Computed values

compound & space group & case & observed & theory & result \\
\hline
Se$_4$TaTl$_3$ & I$\bar{4}$3m & - & - & DFT (r2SCAN) & density 7.27 g/cm^3; ΔE vs. competing phases -63 meV per atom; cohesion energy 3.75 eV atom⁻¹ \\
SrCrO4 & P21/m & no spin & SrCrO4 (P21/c): density 3.9 g/cm³ & r2SCAN+rVV10 & density 3.95 g/cm^3; cohesion energy 5.39 eV atom⁻¹ \\
NiHg & Pm-3m & - & NiHg (AuCu (L1_0) type, P4/mmm): density 15.4 g/cm³ (X-ray density, X-ray diffraction) & DFT (PBE) & density 13.79 g/cm^3; ΔE vs. competing phases 203 meV per atom; cohesion energy 2.26 eV atom⁻¹; DOS(E$_F$) 0.65 per eV per atom \\
Co$_2$FeNi$_3$P$_3$ & Amm2 & - & - & DFT (r2SCAN) & density 7.66 g/cm^3; ΔE vs. competing phases 28 meV per atom; cohesion energy 4.71 eV atom⁻¹; DOS(E$_F$) 0.30 per eV per atom \\
TaTc & Pm-3m & - & - & r2SCAN+rVV10 & density 14.64 g/cm^3; ΔE vs. competing phases -182 meV per atom; cohesion energy 8.08 eV atom⁻¹; DOS(E$_F$) 0.21 per eV per atom \\
Li2MoO4 & P21/c & - & Li2MoO4 (R-3): density 3.03 g/cm³ (single crystal) & DFT (PBEsol) & density 3.12 g/cm^3 \\
GaTh & Pnma & - & - & DFT (PBE) & density 9.70 g/cm^3; ΔE vs. competing phases 3 meV per atom; cohesion energy 4.98 eV atom⁻¹; DOS(E$_F$) 0.95 per eV per atom \\
LuN$_2$Nb & P6$_3$/mmc & - & - & DFT (PBE) & density 10.43 g/cm^3; cohesion energy 6.92 eV atom⁻¹ \\
Ga$_2$Ni$_4$O$_{17}$Sr$_6$ & P$\bar{6}$ & - & - & r2SCAN+U & density 5.24 g/cm^3; ΔE vs. competing phases 35 meV per atom \\
BaNiAs & Cmce & - & - & DFT (PBEsol) & density 6.37 g/cm^3 \\
Pd$_2$PtRa$_2$Tl & Cm & - & - & DFT (r2SCAN) & density 10.20 g/cm^3; cohesion energy 3.65 eV atom⁻¹; DOS(E$_F$) 0.371 per eV per atom \\
CsPt$_2$Sb$_2$ & I4/mmm & - & - & r2SCAN+rVV10 & density 8.73 g/cm^3; ΔE vs. competing phases 77 meV per atom; cohesion energy 4.19 eV atom⁻¹; DOS(E$_F$) 0.43 per eV per atom \\
Heusler GeMnNi$_2$ & Fm$\bar{3}$m & - & - & DFT (PBE) & density 8.31 g/cm^3; ΔE vs. competing phases 34 meV per atom; cohesion energy 4.49 eV atom⁻¹; DOS(E$_F$) 0.66 per eV per atom \\
NbS$_3$SeW & Pm & - & - & optB86b-vdW & density 6.51 g/cm^3; ΔE vs. competing phases 18 meV per atom; DOS(E$_F$) 0.42 per eV per atom \\
ThCr2Si2-type BaPd2As2 & I4/mmm & - & - & DFT (r2SCAN) & density 7.80 g/cm^3; ΔE vs. competing phases 25 meV per atom; cohesion energy 4.02 eV atom⁻¹; DOS(E$_F$) 0.42 per eV per atom \\
Ba2Ca2Hf2O7(O2) & P21 & - & - & DFT (r2SCAN) & density 6.32 g/cm^3; ΔE vs. competing phases 99 meV per atom; cohesion energy 6.30 eV atom⁻¹ \\